Calculated properties

| crystal | functional | remark | result |
|---|---|---|---|
| HfLaSiON glass (20.3 at.% Hf, 15.8 at.% La, 4.5 at.% Si, 31.5 at.% O and 27.9 at.% N) | r2SCAN with HSE06's shift | a learned potential made the glass | calculated Tauc optical gap 3.32 eV; n at 633 nm 2.334 |
| hafnium aluminum zirconium oxide glass (Hf0.65Al0.22Zr0.13O1.89) | r2SCAN with HSE06's shift | a learned potential made the glass | calculated Tauc optical gap 5.47 eV; n at 633 nm 2.021 |
| amorphous Nb70La16Si14 oxide | r2SCAN with HSE06's shift | a learned potential made the glass | calculated Tauc optical gap 4.32 eV; n at 633 nm 2.072 |
| hafnium yttrium silicon oxide glass (Hf0.5Y0.39Si0.11O1.805) | r2SCAN with HSE06's shift | a learned potential made the glass | calculated Tauc optical gap 5.58 eV; n at 633 nm 2.001 |
| Te-Ge-Se glass (39 at.% Ge and 7 at.% Se, balance Te) | r2SCAN with HSE06's shift | a learned potential made the glass; this method failed a lab check: Tauc gap, between like materials | calculated Tauc optical gap 0.419 eV |
| Ta-Hf-O glass (cation ratio Ta:Hf = 92:8) | r2SCAN with HSE06's shift | a learned potential made the glass | calculated Tauc optical gap 4.74 eV; n at 633 nm 2.090 |
| Ti-Te-O glass (cation ratio Ti:Te = 50:50) | r2SCAN with HSE06's shift | a learned potential made the glass | calculated Tauc optical gap 3.75 eV; n at 633 nm 2.257 |
| non-crystalline Nb2O5-ZrO2-TeO2 (19 mol% Nb2O5 and 8.3 mol% ZrO2, balance TeO2) | r2SCAN with HSE06's shift | a learned potential made the glass | calculated Tauc optical gap 3.59 eV; n at 633 nm 2.166 |
| bismuth niobium germanium aluminum oxide glass (Bi0.57Nb0.25Ge0.13Al0.05O1.815) | r2SCAN with HSE06's shift | a learned potential made the glass | calculated Tauc optical gap 3.90 eV; n at 633 nm 2.284 |
| SiSrON glass (37.4 at.% Si, 3.7 at.% Sr, 19.4 at.% O and 39.4 at.% N) | r2SCAN with HSE06's shift | a learned potential made the glass | calculated Tauc optical gap 4.74 eV; n at 633 nm 1.881 |
| Se-Ge-As-S glass (27 at.% Ge, 23 at.% As and 19 at.% S, balance Se) | r2SCAN with HSE06's shift | a learned potential made the glass; this method failed a lab check: Tauc gap, between like materials | calculated Tauc optical gap 1.52 eV |
| amorphous Sn51Ga49 oxide | r2SCAN with HSE06's shift | a learned potential made the glass | calculated Tauc optical gap 2.44 eV; n at 633 nm 2.013 |
| amorphous Hf55Al40Nb5 oxide | r2SCAN with HSE06's shift | a learned potential made the glass | calculated Tauc optical gap 4.51 eV; n at 633 nm 1.959 |
| amorphous Hf83Zr17 oxide | r2SCAN with HSE06's shift | a learned potential made the glass | calculated Tauc optical gap 5.30 eV; n at 633 nm 2.105 |
| amorphous Si41Mg31Al28 oxide | r2SCAN with HSE06's shift | a learned potential made the glass | calculated Tauc optical gap 5.87 eV; n at 633 nm 1.584 |
| yttrium barium oxide glass (Y0.7Ba0.3O1.35) | r2SCAN with HSE06's shift | a learned potential made the glass | calculated Tauc optical gap 4.54 eV; n at 633 nm 1.951 |